Relaxed structures from a DFT study of a Si dangling bond (backed by two Si and one O) near the interface of HfSiO4 on Si(001)

They can include metastable forms and reference structures, such as a clean host or a free molecule. Learned potentials proposed many of the starting structures, and made any amorphous part.

A reaction's end (H5Hf19O89Si123, net moment 1 μB), relaxed in r2SCAN:
236
Lattice="10.8885 0 0 0 10.8885 0 -1.2979 0.0441 32.6726" pbc="T T T"
O 9.234 1.423 0.132
O 1.184 3.936 0.064
O 3.57 6.805 0.056
Si 4.809 5.77 0.44
Si 0.236 5.228 0.456
Si 5.619 10.244 0.458
Si 8.094 2.496 0.627
Si 7.417 8.645 0.635
Si 10.343 0.344 0.679
Si 2.542 7.922 0.729
Si 2.258 2.884 0.751
Si 9.306 4.184 1.729
Si 6.465 1.243 1.767
Si 6.428 6.873 1.803
Si 3.823 4.149 1.907
Si 3.826 9.53 1.857
Si 9.178 9.571 1.882
Si 1.02 1.412 2.048
Si 1.085 6.73 2.062
Si 7.864 5.485 3.095
Si 5.168 2.685 3.157
Si 10.536 8.172 3.229
Si 2.442 10.883 3.236
Si 7.837 0.026 3.281
Si 10.554 2.846 3.291
Si 5.1 8.151 3.291
Si 2.482 5.429 3.389
Si 6.534 4.088 4.508
Si 3.779 1.385 4.584
Si 9.195 1.43 4.609
Si 9.163 6.818 4.573
Si 1.052 9.526 4.581
Si 6.476 9.537 4.627
Si 1.051 4.103 4.69
Si 3.792 6.83 4.707
Si 10.579 0.036 5.927
Si 5.116 0.025 5.97
Si 2.411 2.71 5.99
Si 7.845 2.77 5.966
Si 5.184 5.43 5.953
Si 10.544 5.488 5.971
Si 2.391 8.197 6
Si 7.832 8.169 5.974
Si 1.037 1.359 7.348
Si 6.481 1.398 7.316
Si 3.785 4.097 7.311
Si 9.203 4.117 7.348
Si 1.016 6.839 7.335
Si 9.212 9.559 7.293
Si 6.494 6.803 7.359
Si 3.754 9.563 7.356
Si 2.39 0.018 8.728
Si 7.839 0.019 8.655
Si -0.327 2.738 8.698
Si 5.13 2.751 8.682
Si 2.403 5.466 8.653
Si 7.853 5.462 8.732
Si -0.332 8.211 8.676
Si 5.113 8.178 8.704
Si 3.774 1.407 10.045
Si 9.173 1.368 10.043
Si 1.059 4.115 10.034
Si 6.466 4.098 10.078
Si 3.728 6.817 10.058
Si 9.209 6.866 10.054
Si 1.022 9.528 10.074
Si 6.49 9.557 10.05
Si 5.117 0.037 11.394
Si 7.802 2.702 11.422
Si 2.438 2.779 11.396
Si -0.297 5.503 11.366
Si 5.096 5.475 11.417
Si 2.374 8.165 11.444
Si 7.841 8.201 11.428
Si -0.361 10.889 11.392
Si 9.197 4.136 12.647
Si 1.05 1.377 12.651
Si 3.762 9.564 12.745
Si 6.427 1.356 12.842
Si 3.769 4.129 12.832
Si 1.019 6.806 12.837
Si 6.442 6.853 12.767
Si 9.19 9.553 12.822
Si -0.276 2.795 13.895
Si 2.357 0.03 14.028
Si 7.811 5.425 14.004
Si 5.123 8.261 14.13
Si 5.083 2.737 14.223
Si 2.418 5.484 14.21
Si -0.37 8.157 14.185
Si 7.788 10.872 14.193
Si 9.244 1.501 15.232
Si 1.014 4.022 15.416
Si 9.043 6.787 15.448
Si 3.606 1.367 15.509
Si 6.513 4.133 15.506
Si 3.808 6.901 15.538
Si 1.056 9.569 15.455
Si 6.494 9.48 15.676
Si -0.265 0.244 16.564
Si -0.548 5.247 16.587
Si 8.245 3.04 16.661
Si 5.572 5.908 16.697
Si 2.7 8.547 16.802
Si 4.87 10.778 16.787
Si 1.949 2.416 16.865
Si 7.292 7.54 16.873
O 9.32 4.121 17.294
O 0.791 1.281 17.351
O 3.822 9.655 17.55
O 9.491 10.525 17.613
O 0.295 6.12 17.681
H 7.063 1.581 18.003
O 5.413 0.816 18.09
O 7.864 2.144 18.069
H 5.197 5.494 18.072
H 9.636 9.718 18.128
O 2.073 8.192 18.288
O 2.365 2.921 18.355
O 7.648 7.55 18.493
Hf 0.624 7.097 19.3
O 3.192 0.614 19.621
Si 4.811 0.975 19.598
O 9.98 8.573 19.727
Hf 3.229 9.37 19.843
O -0.178 0.414 19.898
Hf 8.965 1.657 19.953
Hf 1.577 2.073 19.991
O 9.829 5.854 19.999
O -0.065 3.232 20.14
O 4.193 7.7 20.066
O 7.589 0.379 20.248
O 5.14 2.416 20.222
O 4.407 5.018 20.256
O 2.003 6.177 20.288
Hf 8.267 7.269 20.34
O 8.386 3.557 20.377
O 1.345 9.121 20.418
O 5.271 10.514 20.432
Si -0.132 9.791 20.552
Si 9.745 4.353 20.697
Si 3.566 6.334 20.72
Si 4.304 3.593 21.012
O 2.763 3.149 21.096
O 7.668 8.985 21.248
Si 6.673 10.34 21.412
O 7.088 6.203 21.629
O 1.444 0.93 21.919
O 9.364 1.615 22.028
O 3.247 9.752 22.049
O -0.572 9.859 22.098
O 9.962 4.69 22.276
O 3.66 6.559 22.299
O 9.344 7.337 22.312
O 4.959 3.853 22.506
O 6.96 0.572 22.598
O 5.8 9.23 22.576
Si 2.731 0.27 22.728
O 3.887 1.341 22.929
Si 8.07 1.661 23.079
Si 9.701 6.013 23.193
Hf 7.404 7.995 23.18
Hf -0.112 0.361 23.33
O 7.427 3.117 23.326
Hf 6.595 5.029 23.329
Hf 4.176 8.186 23.303
O 5.791 6.958 23.878
O 8.296 5.903 24.039
O 2.133 7.977 24.012
O 0.1 6.158 24.132
O 1.913 10.863 24.115
Hf 4.597 2.678 24.215
O 8.969 0.995 24.303
O 7.891 9.153 24.63
Si 1.386 6.798 24.856
O 5.737 1.307 24.994
O -0.19 10.012 24.961
O 4.035 9.187 25.146
O 5.665 4.371 25.157
O 2.476 5.638 25.193
O 3.029 3.092 25.34
Hf 1.801 9.401 25.74
Hf 8.901 10.324 25.793
Si 2.549 4.377 26.209
O 0.992 7.649 26.177
Si 5.948 1.092 26.562
Si 4.577 9.253 26.677
O 7.487 0.688 26.903
O -1.014 1.162 26.934
O 1.089 4.275 26.931
O 5.7 8.152 27.06
O 5.101 10.722 27.056
Hf 5.732 4.415 27.222
O 1.236 10.605 27.218
O 5.635 2.485 27.282
O 3.612 4.609 27.439
O 9.002 9.157 27.384
O 3.197 9.084 27.494
O 7.649 4.702 27.737
Si 0.245 0.761 27.813
O 1.165 2.006 28.383
O 5.211 6.141 28.647
Si 5.833 7.644 28.623
Hf 8.441 1.097 28.674
Hf 0.624 4.088 28.78
O 9.592 3.19 28.883
Si 8.506 8.881 28.892
Si 8.671 4.585 28.99
O 7.418 7.668 28.996
O 3.566 0.835 29.055
O -0.9 5.595 29.059
O -0.56 0.293 29.175
O 7.87 10.26 29.443
O 5.276 3.805 29.525
Si 2.339 1.688 29.572
O 1.641 5.71 29.637
O 4.938 8.572 29.575
Hf 3.698 5.043 29.708
Hf 3.375 9.774 29.679
O 7.187 2.064 29.764
O -1.053 8.503 29.805
O 2.435 3.301 29.886
O 1.644 8.772 29.929
O 7.745 4.533 30.33
Si 6.564 3.385 30.422
Hf 0.2 7.011 30.412
O 1.6 0.667 30.602
Hf 0.214 10.1 30.748
O 3.978 5.383 31.594
O 3.857 10.251 31.568
O -0.945 6.1 31.718
O 6.109 3.174 31.947
H 6.535 8.285 31.935
O -1.043 10.8 32.031
O 0.403 8.429 32.057
H 1.662 2.225 32.329

A reaction's end (H5Hf19O89Si123, net moment 1 μB), relaxed in r2SCAN under constraints:
236
Lattice="10.8885 0 0 0 10.8885 0 -1.2979 0.0441 32.6726" pbc="T T T"
O 9.233 1.423 0.132
O 1.18 3.938 0.066
O 3.568 6.805 0.055
Si 4.808 5.77 0.44
Si 0.233 5.231 0.455
Si 5.618 10.246 0.458
Si 8.093 2.496 0.626
Si 7.416 8.647 0.635
Si 10.342 0.344 0.679
Si 2.541 7.923 0.729
Si 2.255 2.886 0.752
Si 9.303 4.186 1.729
Si 6.463 1.245 1.767
Si 6.425 6.874 1.803
Si 3.821 4.151 1.907
Si 3.824 9.532 1.857
Si 9.176 9.573 1.882
Si 1.018 1.413 2.049
Si 1.082 6.733 2.061
Si 7.861 5.487 3.095
Si 5.166 2.687 3.157
Si 10.534 8.174 3.23
Si 2.44 10.884 3.237
Si 7.835 0.028 3.281
Si 10.551 2.848 3.291
Si 5.098 8.153 3.291
Si 2.479 5.431 3.389
Si 6.531 4.09 4.509
Si 3.776 1.388 4.584
Si 9.192 1.433 4.609
Si 9.16 6.82 4.574
Si 1.049 9.529 4.582
Si 6.473 9.539 4.627
Si 1.048 4.106 4.69
Si 3.789 6.833 4.707
Si 10.576 0.039 5.927
Si 5.113 0.027 5.97
Si 2.408 2.713 5.99
Si 7.841 2.773 5.966
Si 5.181 5.433 5.953
Si 10.541 5.491 5.971
Si 2.388 8.2 6
Si 7.829 8.172 5.974
Si 1.033 1.363 7.349
Si 6.477 1.401 7.316
Si 3.781 4.101 7.311
Si 9.199 4.12 7.348
Si 1.012 6.842 7.336
Si 9.208 9.562 7.293
Si 6.49 6.807 7.359
Si 3.751 9.566 7.356
Si 2.387 0.022 8.728
Si 7.834 0.022 8.656
Si -0.331 2.742 8.698
Si 5.126 2.754 8.682
Si 2.399 5.469 8.653
Si 7.849 5.466 8.732
Si -0.336 8.215 8.676
Si 5.109 8.182 8.704
Si 3.769 1.411 10.045
Si 9.169 1.372 10.044
Si 1.054 4.119 10.035
Si 6.463 4.101 10.079
Si 3.723 6.821 10.058
Si 9.204 6.87 10.054
Si 1.018 9.532 10.074
Si 6.484 9.561 10.052
Si 5.11 0.041 11.397
Si 7.798 2.706 11.423
Si 2.433 2.783 11.398
Si -0.302 5.508 11.367
Si 5.092 5.478 11.417
Si 2.369 8.169 11.444
Si 7.836 8.206 11.428
Si -0.365 10.893 11.393
Si 9.193 4.141 12.647
Si 1.045 1.38 12.652
Si 3.754 9.568 12.749
Si 6.423 1.36 12.842
Si 3.765 4.133 12.832
Si 1.014 6.812 12.838
Si 6.437 6.857 12.766
Si 9.185 9.557 12.822
Si -0.279 2.801 13.895
Si 2.348 0.033 14.034
Si 7.805 5.429 14.004
Si 5.119 8.265 14.13
Si 5.078 2.741 14.223
Si 2.413 5.489 14.209
Si -0.377 8.162 14.187
Si 7.784 10.876 14.194
Si 9.236 1.511 15.231
Si 1.012 4.028 15.417
Si 9.038 6.79 15.447
Si 3.602 1.371 15.509
Si 6.506 4.139 15.506
Si 3.803 6.907 15.537
Si 1.043 9.573 15.466
Si 6.491 9.483 15.676
Si -0.27 0.264 16.566
Si -0.553 5.252 16.586
Si 8.236 3.048 16.663
Si 5.565 5.914 16.698
Si 2.694 8.55 16.803
Si 4.867 10.78 16.786
Si 1.952 2.424 16.867
Si 7.289 7.543 16.875
O 9.315 4.127 17.292
O 0.788 1.294 17.352
O 3.818 9.656 17.548
O 9.46 10.571 17.648
O 0.293 6.126 17.677
H 7.053 1.587 17.998
O 5.412 0.814 18.089
O 7.851 2.153 18.067
H 5.191 5.498 18.072
H 9.608 9.753 18.143
O 2.073 8.192 18.291
O 2.374 2.92 18.358
O 7.649 7.548 18.493
Hf 0.627 7.091 19.303
O 3.195 0.608 19.623
Si 4.814 0.97 19.599
O 9.985 8.567 19.73
Hf 3.232 9.364 19.846
O -0.159 0.403 19.904
Hf 8.973 1.64 19.937
Hf 1.584 2.068 19.994
O 9.832 5.844 19.996
O -0.057 3.225 20.136
O 4.198 7.694 20.06
O 7.596 0.368 20.243
O 5.145 2.41 20.225
O 4.416 5.012 20.257
O 2.011 6.166 20.28
Hf 8.272 7.262 20.339
O 8.393 3.54 20.369
O 1.351 9.102 20.429
O 5.277 10.508 20.431
Si -0.122 9.78 20.557
Si 9.748 4.341 20.693
Si 3.572 6.328 20.716
Si 4.31 3.588 21.014
O 2.768 3.145 21.099
O 7.673 8.978 21.247
Si 6.678 10.333 21.41
O 7.094 6.195 21.628
O 1.452 0.926 21.922
O 9.371 1.604 22.018
O 3.254 9.749 22.05
O -0.565 9.85 22.102
O 9.963 4.681 22.272
O 3.663 6.557 22.294
O 9.35 7.33 22.309
O 4.964 3.849 22.507
O 6.966 0.568 22.593
O 5.806 9.224 22.576
Si 2.738 0.265 22.731
O 3.894 1.337 22.93
Si 8.078 1.656 23.069
Si 9.707 6.005 23.189
Hf 7.41 7.988 23.18
Hf -0.106 0.357 23.328
O 7.437 3.113 23.318
Hf 6.603 5.021 23.328
Hf 4.182 8.18 23.303
O 5.796 6.952 23.876
O 8.302 5.898 24.038
O 2.138 7.973 24.01
O 0.107 6.15 24.126
O 1.919 10.858 24.117
Hf 4.599 2.675 24.216
O 8.974 0.992 24.298
O 7.897 9.149 24.627
Si 1.39 6.793 24.853
O 5.741 1.304 24.993
O -0.186 10.01 24.962
O 4.039 9.183 25.146
O 5.671 4.366 25.156
O 2.482 5.635 25.192
O 3.032 3.088 25.341
Hf 1.803 9.396 25.739
Hf 8.904 10.323 25.79
Si 2.552 4.375 26.208
O 0.994 7.644 26.173
Si 5.951 1.09 26.561
Si 4.581 9.25 26.677
O 7.49 0.686 26.901
O -1.01 1.16 26.933
O 1.092 4.274 26.93
O 5.704 8.149 27.06
O 5.104 10.718 27.056
Hf 5.735 4.412 27.222
O 1.24 10.601 27.219
O 5.637 2.482 27.282
O 3.615 4.608 27.439
O 9.004 9.157 27.382
O 3.201 9.08 27.494
O 7.652 4.699 27.737
Si 0.249 0.758 27.812
O 1.168 2.004 28.383
O 5.215 6.139 28.647
Si 5.837 7.641 28.622
Hf 8.444 1.095 28.672
Hf 0.627 4.086 28.779
O 9.596 3.189 28.883
Si 8.508 8.88 28.89
Si 8.674 4.583 28.99
O 7.421 7.666 28.996
O 3.567 0.832 29.056
O -0.897 5.593 29.059
O -0.557 0.291 29.174
O 7.873 10.259 29.442
O 5.278 3.803 29.524
Si 2.341 1.686 29.572
O 1.643 5.708 29.637
O 4.941 8.569 29.575
Hf 3.701 5.042 29.707
Hf 3.378 9.771 29.678
O 7.191 2.062 29.763
O -1.05 8.502 29.804
O 2.438 3.3 29.885
O 1.645 8.772 29.93
O 7.748 4.531 30.33
Si 6.567 3.384 30.421
Hf 0.202 7.011 30.411
O 1.6 0.669 30.605
Hf 0.216 10.101 30.748
O 3.978 5.383 31.594
O 3.857 10.249 31.567
O -0.944 6.101 31.717
O 6.11 3.173 31.945
H 6.534 8.287 31.935
O -1.043 10.8 32.031
O 0.402 8.429 32.056
H 1.658 2.227 32.329

A reaction's end (H5Hf19O89Si123, net moment 1 μB), relaxed in r2SCAN:
236
Lattice="10.8885 0 0 0 10.8885 0 -1.2979 0.0441 32.6726" pbc="T T T"
O 1.225 3.929 0.048
O 9.257 1.422 0.131
O 3.609 6.809 0.066
Si 0.268 5.213 0.445
Si 4.842 5.766 0.428
Si 5.644 10.237 0.43
Si 8.117 2.494 0.626
Si 7.451 8.641 0.604
Si 10.361 0.342 0.681
Si 2.299 2.875 0.731
Si 2.565 7.917 0.715
Si 9.348 4.171 1.72
Si 6.497 1.226 1.754
Si 6.473 6.864 1.777
Si 3.862 9.52 1.839
Si 3.863 4.14 1.889
Si 9.206 9.557 1.867
Si 1.06 1.405 2.029
Si 1.123 6.714 2.049
Si 5.21 2.674 3.136
Si 7.909 5.48 3.072
Si 10.577 8.161 3.205
Si 2.487 10.876 3.212
Si 7.874 0.012 3.265
Si 10.6 2.836 3.275
Si 5.145 8.14 3.263
Si 2.525 5.416 3.371
Si 6.586 4.074 4.479
Si 9.213 6.804 4.549
Si 1.104 9.512 4.548
Si 3.827 1.373 4.56
Si 9.246 1.41 4.583
Si 6.52 9.518 4.605
Si 1.102 4.088 4.671
Si 3.846 6.815 4.679
Si 5.166 0.01 5.942
Si 10.638 0.017 5.895
Si 7.901 2.755 5.934
Si 5.241 5.414 5.922
Si 10.598 5.476 5.944
Si 7.885 8.153 5.947
Si 2.465 2.695 5.966
Si 2.447 8.184 5.966
Si 1.096 1.338 7.317
Si 6.543 1.375 7.278
Si 3.848 4.079 7.278
Si 9.263 4.097 7.316
Si 1.079 6.822 7.3
Si 6.555 6.78 7.328
Si 3.811 9.545 7.325
Si 9.278 9.535 7.256
Si 5.196 2.728 8.644
Si 2.469 5.45 8.615
Si -0.269 8.186 8.645
Si 7.915 10.889 8.612
Si -0.262 2.72 8.664
Si 7.915 5.436 8.702
Si 5.178 8.16 8.667
Si 2.451 10.888 8.699
Si 3.848 1.384 10.007
Si 9.24 1.351 10.008
Si 1.134 4.092 9.994
Si 6.537 4.062 10.045
Si 3.798 6.798 10.019
Si 9.284 6.828 10.023
Si 1.08 9.511 10.04
Si 6.579 9.527 9.998
Si 5.224 0.019 11.335
Si -0.225 5.459 11.344
Si 7.875 2.673 11.406
Si 2.521 2.767 11.363
Si 5.162 5.441 11.376
Si 2.438 8.14 11.401
Si 7.92 8.17 11.393
Si -0.299 10.876 11.365
Si 1.132 1.365 12.607
Si 9.282 4.086 12.645
Si 6.539 6.79 12.725
Si 3.876 9.541 12.659
Si 6.501 1.325 12.824
Si 3.856 4.107 12.815
Si 1.095 6.773 12.798
Si 9.252 9.531 12.789
Si 2.508 0.031 13.944
Si -0.192 2.74 13.922
Si 7.891 5.373 14.025
Si 5.158 8.163 14.042
Si -0.287 8.142 14.137
Si 5.179 2.727 14.221
Si 2.499 5.465 14.195
Si 7.86 10.842 14.186
Si 9.339 1.42 15.261
Si 1.244 9.525 15.303
Si 1.081 4.032 15.412
Si 9.104 6.811 15.415
Si 3.682 1.372 15.479
Si 3.898 6.869 15.546
Si 6.638 4.043 15.558
Si 6.825 9.719 16.069
Si -0.068 0.111 16.482
Si -0.483 5.293 16.573
Si 5.646 5.836 16.7
Si 8.396 2.933 16.783
Si 2.773 8.535 16.814
Si 2.002 2.409 16.871
Si 7.336 7.493 16.896
Si 4.9 10.831 16.854
O 9.391 4.175 17.23
H 7.646 10.392 17.157
O 0.906 1.203 17.268
O 3.852 9.668 17.539
O 10.126 9.92 17.513
O 0.309 6.179 17.675
H 9.222 10.089 17.812
O 5.276 0.91 18.132
O 8.242 2.029 18.104
H 5.247 5.476 18.084
O 2.088 8.209 18.263
O 2.309 2.934 18.372
O 7.654 7.478 18.509
Hf 0.553 7.218 19.285
Si 4.736 1.04 19.642
O 3.111 0.669 19.673
O -0.346 0.49 19.874
O 9.877 8.562 19.86
Hf 3.176 9.437 19.881
Hf 8.817 1.755 19.989
Hf 1.486 2.122 20.033
O 9.803 5.906 20.027
O 4.136 7.757 20.108
O -0.147 3.281 20.179
O 7.501 0.393 20.306
O 5.056 2.478 20.276
O 4.294 5.073 20.259
O 1.905 6.302 20.314
O 1.245 9.259 20.298
Hf 8.227 7.288 20.394
O 8.294 3.671 20.461
Si -0.254 9.87 20.524
O 5.18 10.562 20.471
Si 9.688 4.417 20.744
Si 3.474 6.398 20.738
Si 4.208 3.658 21.038
O 2.665 3.214 21.122
O 7.561 8.993 21.28
Si 6.598 10.374 21.443
O 7.022 6.229 21.687
O 1.363 0.979 21.922
O 9.306 1.683 22.135
O 3.133 9.773 22.055
O -0.621 9.926 22.095
O 9.919 4.75 22.322
O 3.569 6.585 22.321
O 9.255 7.377 22.392
O 4.867 3.916 22.527
O 5.701 9.26 22.614
Si 2.647 0.307 22.731
O 6.89 0.577 22.657
O 3.822 1.362 22.927
Si 7.988 1.674 23.145
Hf 7.305 8.02 23.211
Hf -0.2 0.415 23.344
Si 9.626 6.048 23.258
Hf 4.093 8.204 23.325
O 7.287 3.108 23.391
Hf 6.526 5.055 23.353
O 5.696 6.976 23.909
O 2.049 8.001 24.037
O 8.218 5.901 24.095
O 1.839 10.909 24.123
Hf 4.573 2.682 24.21
O 0.015 6.188 24.214
O 8.874 0.999 24.373
O 7.806 9.15 24.681
Si 1.322 6.821 24.901
O 5.669 1.296 25.027
O -0.25 10.03 24.974
O 5.604 4.39 25.189
O 2.425 5.667 25.221
O 3.957 9.211 25.17
O 3.005 3.114 25.332
Hf 1.733 9.433 25.739
Hf 8.844 10.321 25.811
Si 2.518 4.388 26.211
O 0.952 7.68 26.224
Si 5.9 1.091 26.591
Si 4.523 9.259 26.692
O 7.436 0.68 26.936
O 1.058 4.269 26.935
O -1.063 1.175 26.959
O 5.648 8.154 27.064
O 5.057 10.718 27.089
Hf 5.702 4.417 27.226
O 1.198 10.622 27.24
O 5.607 2.487 27.313
O 8.972 9.169 27.415
O 3.576 4.608 27.453
O 3.155 9.092 27.528
O 7.623 4.707 27.739
Si 0.201 0.774 27.829
O 1.128 2.013 28.399
O 5.184 6.138 28.649
Si 5.796 7.646 28.624
Hf 8.402 1.095 28.691
Hf 0.595 4.09 28.783
O 9.565 3.203 28.896
Si 8.467 8.887 28.915
Si 8.643 4.596 28.989
O 7.379 7.673 29.004
O 3.543 0.846 29.053
O -0.926 5.608 29.056
O -0.595 0.302 29.195
O 5.247 3.803 29.548
O 7.835 10.263 29.479
Si 2.314 1.692 29.574
O 1.618 5.711 29.64
O 4.903 8.565 29.587
Hf 3.675 5.041 29.698
Hf 3.346 9.777 29.657
O 7.168 2.073 29.794
O -1.089 8.505 29.825
O 2.407 3.303 29.896
O 1.617 8.763 29.921
O 7.72 4.553 30.333
Si 6.545 3.401 30.435
Hf 0.178 7.011 30.391
O 1.587 0.655 30.599
Hf 0.201 10.09 30.736
O 3.99 5.379 31.585
O 3.858 10.259 31.555
O -0.945 6.09 31.716
H 6.579 8.282 31.908
O 6.114 3.191 31.97
O -1.033 10.783 32.042
O 0.411 8.415 32.056
H 1.71 2.214 32.317

A reaction's end (H5Hf19O89Si123, net moment 1 μB), relaxed in HSE06:
236
Lattice="10.8885 0 0 0 10.8885 0 -1.2979 0.0441 32.6726" pbc="T T T"
O 1.176 3.934 0.103
O 3.575 6.804 0.089
O 9.239 1.417 0.159
Si 0.232 5.226 0.481
Si 4.809 5.766 0.458
Si 5.615 10.243 0.481
Si 8.098 2.49 0.639
Si 10.343 0.338 0.706
Si 2.541 7.918 0.744
Si 7.411 8.649 0.666
Si 2.254 2.884 0.778
Si 9.305 4.181 1.747
Si 6.467 1.241 1.781
Si 6.426 6.869 1.822
Si 3.823 4.149 1.926
Si 3.825 9.525 1.877
Si 9.173 9.572 1.909
Si 1.019 1.408 2.071
Si 1.083 6.731 2.079
Si 7.864 5.483 3.109
Si 5.17 2.682 3.169
Si 10.535 8.171 3.246
Si 7.834 0.028 3.299
Si 10.552 2.845 3.307
Si 5.1 8.147 3.305
Si 2.444 10.879 3.253
Si 2.482 5.429 3.404
Si 6.535 4.085 4.518
Si 3.782 1.383 4.595
Si 9.195 1.43 4.622
Si 9.164 6.815 4.585
Si 1.053 9.524 4.593
Si 6.474 9.534 4.638
Si 1.052 4.102 4.701
Si 3.792 6.828 4.72
Si 10.581 0.034 5.933
Si 5.117 0.022 5.978
Si 2.413 2.708 5.996
Si 7.845 2.77 5.975
Si 5.187 5.427 5.959
Si 10.546 5.487 5.979
Si 2.392 8.196 6.009
Si 7.833 8.167 5.981
Si 6.483 1.395 7.32
Si 3.787 4.095 7.313
Si 1.018 6.837 7.34
Si 9.215 9.556 7.295
Si 1.039 1.356 7.351
Si 9.205 4.115 7.353
Si 6.496 6.8 7.362
Si 3.755 9.562 7.362
Si 2.392 0.017 8.729
Si 7.843 0.016 8.654
Si -0.324 2.735 8.697
Si 5.132 2.75 8.682
Si 2.406 5.463 8.652
Si 7.855 5.46 8.733
Si -0.329 8.21 8.677
Si 5.116 8.176 8.704
Si 3.776 1.405 10.04
Si 9.177 1.366 10.04
Si 1.063 4.111 10.028
Si 6.495 9.553 10.045
Si 6.469 4.095 10.076
Si 3.731 6.815 10.054
Si 9.212 6.863 10.05
Si 1.025 9.526 10.072
Si 5.122 0.034 11.38
Si 7.805 2.698 11.415
Si 2.442 2.779 11.39
Si -0.293 5.498 11.354
Si 5.1 5.473 11.41
Si 2.379 8.162 11.436
Si 7.845 8.199 11.421
Si -0.358 10.888 11.387
Si 1.055 1.376 12.639
Si 9.201 4.133 12.632
Si 3.772 9.561 12.728
Si 6.429 1.351 12.829
Si 3.775 4.127 12.822
Si 1.024 6.798 12.821
Si 6.447 6.851 12.757
Si 9.193 9.55 12.811
Si -0.273 2.793 13.876
Si 2.373 0.03 14.004
Si 7.817 5.422 13.986
Si 5.13 8.261 14.113
Si 5.089 2.734 14.207
Si 2.423 5.481 14.195
Si -0.364 8.149 14.161
Si 7.785 10.864 14.177
Si 9.243 1.493 15.205
Si 1.017 4.019 15.395
Si 9.046 6.785 15.425
Si 1.074 9.559 15.412
Si 3.613 1.367 15.49
Si 6.523 4.129 15.484
Si 3.818 6.901 15.515
Si 6.496 9.473 15.662
Si -0.256 0.224 16.511
Si 8.256 3.034 16.639
Si -0.545 5.246 16.563
Si 5.582 5.905 16.668
Si 1.941 2.402 16.837
Si 2.71 8.55 16.779
Si 4.873 10.779 16.776
Si 7.301 7.535 16.858
O 0.795 1.256 17.291
O 9.327 4.117 17.261
O 3.821 9.661 17.534
O 9.516 10.479 17.553
O 0.282 6.119 17.666
H 7.079 1.592 17.993
H 5.197 5.486 18.038
O 5.414 0.814 18.081
O 7.884 2.143 18.054
H 9.676 9.691 18.083
O 2.332 2.902 18.334
O 2.079 8.194 18.261
O 7.659 7.54 18.475
Hf 0.633 7.103 19.273
O 3.201 0.625 19.615
Si 4.818 0.983 19.589
O 9.989 8.573 19.715
Hf 3.236 9.38 19.824
O -0.197 0.425 19.879
Hf 8.958 1.675 19.968
Hf 1.585 2.084 19.994
O 9.841 5.862 19.998
O 4.192 7.709 20.043
O -0.065 3.234 20.149
O 5.141 2.427 20.207
O 7.582 0.396 20.255
O 4.413 5.031 20.253
O 2.012 6.193 20.267
Hf 8.273 7.276 20.327
O 8.394 3.578 20.378
O 1.348 9.15 20.378
O 5.272 10.525 20.429
Si -0.131 9.802 20.529
Si 9.755 4.366 20.697
Si 3.569 6.349 20.704
Si 4.313 3.605 21.003
O 2.774 3.163 21.083
O 7.663 8.99 21.234
Si 6.674 10.347 21.409
O 7.103 6.216 21.629
O 1.443 0.935 21.909
O 9.36 1.62 22.036
O 3.245 9.76 22.042
O -0.561 9.867 22.073
O 9.971 4.705 22.273
O 3.66 6.588 22.279
O 9.343 7.346 22.306
O 4.966 3.857 22.497
O 6.966 0.568 22.603
O 5.803 9.236 22.57
Si 2.725 0.274 22.72
O 3.87 1.349 22.938
Si 8.068 1.66 23.087
Si 9.703 6.026 23.186
Hf 7.405 7.999 23.168
Hf -0.117 0.358 23.321
O 7.425 3.113 23.329
Hf 6.603 5.032 23.326
Hf 4.178 8.197 23.304
O 5.793 6.96 23.861
O 8.3 5.909 24.03
O 2.142 7.973 24.023
O 0.097 6.172 24.127
O 1.899 10.862 24.099
Hf 4.592 2.688 24.212
O 8.97 0.991 24.304
O 7.904 9.14 24.628
Si 1.38 6.802 24.86
O 5.723 1.319 25
O -0.197 10.019 24.953
O 5.668 4.376 25.152
O 2.46 5.64 25.207
O 4.025 9.194 25.155
O 3.032 3.106 25.34
Hf 1.791 9.408 25.735
Hf 8.896 10.317 25.794
Si 2.546 4.379 26.217
O 0.98 7.659 26.171
Si 5.943 1.097 26.563
Si 4.559 9.267 26.687
O 7.476 0.676 26.902
O 1.094 4.264 26.944
O -1.031 1.157 26.951
O 5.674 8.163 27.073
O 5.086 10.735 27.057
Hf 5.731 4.42 27.223
O 1.22 10.621 27.202
O 5.649 2.492 27.284
O 3.614 4.61 27.443
O 8.996 9.162 27.395
O 3.18 9.104 27.499
O 7.646 4.707 27.744
Si 0.233 0.759 27.823
O 1.147 2.001 28.402
Si 5.814 7.648 28.629
Hf 8.432 1.092 28.674
O 5.2 6.142 28.651
Hf 0.614 4.084 28.788
O 9.583 3.19 28.882
Si 8.496 8.882 28.899
Si 8.663 4.579 28.994
O 7.398 7.681 28.997
O 3.545 0.831 29.08
O -0.907 5.584 29.074
O -0.569 0.287 29.182
O 5.275 3.811 29.54
O 7.868 10.26 29.452
Si 2.318 1.683 29.589
O 4.915 8.564 29.584
Hf 3.692 5.035 29.723
O 1.628 5.702 29.652
Hf 3.364 9.776 29.707
O 7.185 2.065 29.765
O -1.068 8.495 29.818
O 2.422 3.297 29.889
O 1.629 8.783 29.942
O 7.742 4.528 30.333
Si 6.564 3.381 30.429
Hf 0.183 7.003 30.427
O 1.582 0.667 30.62
Hf 0.197 10.095 30.762
O 3.962 5.377 31.608
O 3.851 10.249 31.593
O -0.945 6.091 31.741
O 6.123 3.165 31.955
H 6.532 8.293 31.967
O 0.408 8.417 32.065
O -1.044 10.782 32.064
H 1.648 2.231 32.347
